DFT results

Q: What does rev-vdW-DF2 give for CHNHCHC* → CCHNHC* + H* on Ni(111) (remark: this method missed its lab check)?
A: The Ea from the adsorbed reactant is 0.45 eV.

Q: What does DFT-r2SCAN give for an O atom (bonded to 2 In, 1 Ga and 1 Zn; 2.59 Å from the defect) at an O vacancy holding one H (charge +1; as H on metal; the missing O was bonded to 2 Ga and 1 Zn; nearest metals Zn at 2.0 Å, Ga at 2.5 Å, Ga at 3.3 Å, In at 3.6 Å and In at 3.7 Å) in low-density amorphous InGaZnO₄ (4.75 g/cm³) (remark: such values missed their lab check; a learned potential made the glass; includes a lasting rearrangement of the glass)?
A: The C_Q(¹⁷O) is 4.46 MHz and the EFG asymmetry parameter η is 0.36.

Q: What does LAK on r²SCAN geometries give for 4H-SiC (P63mc) with N on 1.56% of the C sites (7.6×10²⁰ cm⁻³) (periodic array of neutral dopants, site beside 4 Si (quasi-cubic), at the undoped r2SCAN lattice, site symmetry 3m, no spin-orbit coupling) (remark: not checked against measurements)?
A: The calculated energy gap of the pure host crystal is 3.008 eV.

Task: estimate the CCSD(T)//ωB97X-D3(BJ) result for the gas-phase dissociative ionization e⁻ + BCl3(OH2) → BCl3⁺ + H2O + 2 e⁻ (remark: not checked against measurements).
Answer: thermochemical onset at 0 K 11.74 eV

Task: estimate the ωB97M-V//ωB97X-D3(BJ) result for gaseous Co(iPr-amd)⁻ (quartet, anion of: (N,N'-diisopropylacetamidinato)cobalt) (remark: the doublet is spin-contaminated, so the true gap may differ much; a ground state's spin is unsure).
Answer: relative electronic energy of the doublet state (quartet = 0) 0.26 eV

Q: What does ωB97M-V//ωB97X-D3(BJ) give for the gas-phase dissociation SbCl2(NHMe)⁻ → SbCl2 + NHMe⁻ (remark: not checked against measurements)?
A: The dissociation energy at 0 K is 3.78 eV.

Q: What does DD-PBE0 on HSE06 geometries give for a La_Hf center in monoclinic hafnia (No. 14) (charge +1, spin 1, about C1 symmetry, nucleus: O with 3 Hf at 2.08 to 2.25 Å and 1 O at 2.29 Å, 2.29 Å from the atom with the most spin) (remark: a lower, rearranged state exists)?
A: The ¹⁷O isotropic hyperfine coupling constant is -25.4 MHz, the ¹⁷O anisotropic HFCC A_aniso (A∥ = A_iso + 2A_aniso) is -33.9 MHz, the ¹⁷O quadrupole coupling constant is -6.94 MHz and the ∫(ρ↑ − ρ↓) dV over the atom's Voronoi cell is 0.424 electrons.

Task: estimate the r²SCAN-D4//ωB97X-D3(BJ) result for the gas-phase dissociative ionization e⁻ + AlMe(NH3) → Al(NH3)⁺ + CH3 + 2 e⁻ (remark: not checked against measurements).
Answer: thermochemical onset at 0 K 7.85 eV

Task: estimate the DFT-PBEsol result for an O_C center in diamond (carbon) (charge -1, 1 unpaired electron) (remark: rough, as its spin state depends on the k-points).
Answer: O–C interatomic distance (2 closest C neighbours) 1.41 angstrom, O–C stretching force constant for the 2 nearest C neighbors 13.1 eV/Å², separation between oxygen and its 3rd closest neighbouring carbon atom 2.03 angstrom, O–C bond-stretching force constant k (3rd closest C atom) 5.8 eV/Å², O–C distance (4th nearest C atom) 2.05 angstrom and spring constant along the line from oxygen to the 4th closest carbon atom 6.5 eV/Å²

Task: estimate the DFT-r2SCAN result for a freestanding 1.81-nm-thick (110)-oriented thin film of MoSi₂ (molybdenum disilicide) (No. 139) (8 atomic layers, with 5.6 N atoms/nm² adsorbed in an ordered layer on the top face, 300 K, current along [1-1-1], by projection on atomic spheres).
Answer: G_ads/G_total (ballistic, adsorbed N) 3.5 %, proportion of the total ballistic conductance G_bal on the Mo and Si atoms of plane 1 from the top 19.0 %, proportion of the total ballistic conductance G_bal on the Mo and Si atoms of plane 2 from the top 5.7 %, proportion of the total ballistic conductance G_bal on the Mo and Si atoms of plane 3 from the top 4.7 %, proportion of the total ballistic conductance G_bal on the Mo and Si atoms of plane 4 from the top 5.1 % and proportion of the total ballistic conductance G_bal on the Mo and Si atoms of plane 5 from the top 5.8 %

Q: What does LAK on r²SCAN geometries give for Bi-substituted SiGe (F-43m, 0.926% Bi occupancy on the Si site, 2.2×10²⁰ cm⁻³) (ordered alloy, periodic array of neutral dopants, at the undoped r2SCAN lattice, no spin-orbit coupling) (remark: the same calculation in HSE06 missed its lab check)?
A: The calculated bandgap shift of the undoped host with the same number of added electrons and a uniform compensating background is -0.001 eV, the m*_opt (undoped host + jellium, same electron concentration) is 0.319 m₀ and the unscreened plasma energy ħω_p of the undoped host at the same electron density in jellium is 0.968 eV.

Q: What does LAK on r²SCAN geometries give for an O atom (bonded to 4 Zn at 1.93 to 2.00 Å) (the higher in coupling of 2 such) in indium zinc oxide (amorphous, 1 In per 5 Zn) (defect-free, quenched sample 1) (remark: such values missed their lab check; a learned potential made the glass; the sign means little, as η is near 1)?
A: The C_Q(¹⁷O) is 1.55 MHz.

Q: What does DFT-r2SCAN give for the S-decorated Σ3(111)/[11̄0] coherent twin GB in fcc-Cu (substituting for Cu, 3.01 solute atoms per nm²) (remark: the solute's site lies off the boundary plane)?
A: The minimum S–Cu separation is 2.52 angstrom, the Bader-analysis charge state of the sulfur solute (negative = electrons gained) is -0.74 e and the increase in normal expansion over the pure, solute-free grain boundary is 0.09 angstrom.

Task: estimate the DFT-r2SCAN result for oxygen vacancy in amorphous In–Ga–O (In:Ga = 1:1) (180-atom sample no. 4, Fermi level at the conduction band minimum, against ½O2) (remark: a learned potential made the glass; not checked against measurements).
Answer: E_f at the most stable site (q = 0) 2.25 eV

Task: estimate the HSE06 on r²SCAN geometries result for a Zn atom (bonded to 4 O; 3.93 Å from the defect) at interstitial H (charge -1; as H on metal; nearest metals Zn at 1.7 Å, Zn at 1.7 Å, Ga at 2.8 Å, Ga at 3.0 Å and Ga at 3.4 Å) in amorphous In-Ga-Zn oxide (In:Ga:Zn = 1:3:2) (remark: such values missed their lab check; a learned potential made the glass; usually not the lowest form at this charge).
Answer: ⁶⁷Zn quadrupolar coupling constant C_Q 16.7 MHz

Q: What does r²SCAN-D4/SMD//B3LYP-D4 give for Si-Si bond breaking by HO₂⁻ in water via the O-O-preserving pathway for silicon modeled as a Si(SiH₃)(OH)₂-SiH₃ cluster (3 further explicit waters, etchant at 1 mol/L, associative path) (remark: this method missed its lab check; the change with temperature is unreliable)?
A: The log10 of the Eyring rate constant per bond (s⁻¹) at 80 °C and 1 M etchant is 7.3.